Simulation summary

When MgRu6As2P2 [Amm2] is calculated with PBE, the cell parameter a is 3.635 Å, the b-axis length is 7.062 Å, the unit cell dimension c is 12.46 Å, the density ρ is 8.748 g/cm3, the mean nearest-neighbour distance is 2.441 Å and the shortest Mg–neighbor distance in the first coordination shell is 2.831 Å. We ran PBEsol on Al4P2AsSb [Pmm2] (4 GPa) and found that its cell parameter a is 3.961 Å, its b-axis length is 7.932 Å, its unit cell dimension c is 5.585 Å, its density ρ is 3.468 g/cm3, its mean nearest-neighbour distance is 2.395 Å and its shortest Sb–neighbor distance in the first coordination shell is 2.561 Å. When Er2Mn13Fe4 [R3m] is calculated with PBE, the cell parameter a is 8.567 Å and the unit cell dimension c is 11.70 Å. When SnFe2F6 [P42/mnm] is calculated with PBE+U, the cell parameter a is 5.081 Å and the unit cell dimension c is 10.35 Å. Measurements on VSi2 (P6222) find a = 4.56, c = 6.36 Å (C40) and a density of 4.6 g/cm³ (300 K). We ran PBEsol on C40 vanadium disilicide [P6_222] and found that its cell parameter a is 4.523 Å, its unit cell dimension c is 6.316 Å, its density ρ is 4.768 g/cm3 and its mean nearest-neighbour distance is 2.470 Å. When WMoSTe3 [P3m1] is calculated with rVV10, the cell parameter a is 3.505 Å, the unit cell dimension c is 13.79 Å, the density ρ is 7.861 g/cm3 and the mean nearest-neighbour distance is 2.671 Å. We ran PBEsol on Y2AuCuSb4 [P-4m2] (biaxially strained by +2% in the (001) plane) and found that its cell parameter a is 4.380 Å, its unit cell dimension c is 9.588 Å, its density ρ is 8.352 g/cm3, its mean nearest-neighbour distance is 2.951 Å, its shortest Cu–neighbor distance in the first coordination shell is 2.765 Å and its maximum first-shell bond length around copper is 3.248 Å. When CdZn3Te4 [Amm2] is calculated with PBE, the cell parameter a is 4.434 Å, the b-axis length is 8.881 Å, the unit cell dimension c is 12.57 Å, the density ρ is 5.495 g/cm3 and the mean nearest-neighbour distance is 2.694 Å. We ran PBEsol on In7NP3As3 [Imm2] and found that its cell parameter a is 4.144 Å, its b-axis length is 4.147 Å, its unit cell dimension c is 40.44 Å, its density ρ is 5.426 g/cm3, its mean nearest-neighbour distance is 2.505 Å and its shortest As–neighbor distance in the first coordination shell is 2.597 Å. We ran rev-vdW-DF2 on SnGeTe4 [Cmc2_1] and found that its cell parameter a is 4.258 Å, its b-axis length is 14.64 Å, its unit cell dimension c is 11.94 Å, its density ρ is 6.264 g/cm3, its mean nearest-neighbour distance is 2.814 Å and its shortest Sn–neighbor distance in the first coordination shell is 2.917 Å. Measurements on unstrained MoN (hexagonal) find a density of 9.2 g/cm³ (298 K). When δ2-molybdenum mononitride (biaxially strained by +2.25% in the (0001) plane) is calculated with PBEsol, the cell parameter a is 2.889 Å, the unit cell dimension c is 5.571 Å, the density ρ is 9.067 g/cm3, the mean nearest-neighbour distance is 2.173 Å, the shortest N–neighbor distance in the first coordination shell is 2.173 Å and the maximum first-shell bond length around nitrogen is 2.173 Å. When TaVO5 [Pmn2_1] (biaxially strained by +0.8% in the (010) plane) is calculated with PBE, the cell parameter a is 3.786 Å, the b-axis length is 3.949 Å, the unit cell dimension c is 12.58 Å, the density ρ is 5.508 g/cm3, the mean nearest-neighbour distance is 1.796 Å and the shortest O–neighbor distance in the first coordination shell is 1.602 Å. We ran r²SCAN on Ga2AlSb3 [Pm] and found that its cell parameter a is 7.528 Å, its b-axis length is 4.354 Å, its unit cell dimension c is 10.65 Å, its density ρ is 5.059 g/cm3, its mean nearest-neighbour distance is 2.660 Å and its conventional unit-cell parameter β is 90.05 deg. We ran PBEsol on ZrTaGe2 [Pmm2] (-0.8% axial strain in the [010] direction) and found that its cell parameter a is 3.063 Å, its b-axis length is 4.284 Å, its unit cell dimension c is 5.376 Å, its density ρ is 9.826 g/cm3, its mean nearest-neighbour distance is 2.764 Å and its shortest Ta–neighbor distance in the first coordination shell is 2.740 Å. When LiBiPb2O6 [R3] (biaxially strained by -1% in the (0001) plane) is calculated with PBEsol, the cell parameter a is 5.703 Å, the unit cell dimension c is 14.71 Å, the density ρ is 8.732 g/cm3, the mean nearest-neighbour distance is 2.169 Å, the shortest O–neighbor distance in the first coordination shell is 2.136 Å and the maximum first-shell bond length around oxygen is 2.355 Å. When TaNb3Co8 [P-4m2] (biaxially strained by -2% in the (001) plane) is calculated with LDA, the cell parameter a is 4.565 Å, the unit cell dimension c is 6.722 Å, the density ρ is 11.04 g/cm3, the mean nearest-neighbour distance is 2.413 Å, the shortest Ta–neighbor distance in the first coordination shell is 2.685 Å and the maximum first-shell bond length around tantalum is 2.841 Å.